First-principles data

Crystal  Symmetry  Functional  Result
PtGeF6  C2/m  r2SCAN + SOC  valence-band spin splitting Δ_v 0.00 meV; valence-band linear Rashba/Dresselhaus spin-splitting coefficient 0.00 eV Å; CB spin splitting 0.00 meV; conduction-band spin-splitting coefficient α 0.00 eV Å
cadmium borohydride (Cd(BH₄)₂)  No. 102  r2SCAN + SOC  valence-band spin splitting Δ_v 0.00 meV; CB spin splitting 0.00 meV